Computed values

crystal  symmetry  functional  result
hexagonal CdRbP  P6₃/mmc, No. 194  hybrid DFT (HSE06)  calculated energy gap 1.01 eV
orthorhombic MnFr₂Se₂  Ibam, No. 72  r2SCAN+rVV10  zz component of the Se electric-field-gradient tensor in its principal axis system -5.50 ×10²¹ V/m²; Se-site field-gradient asymmetry parameter 0.05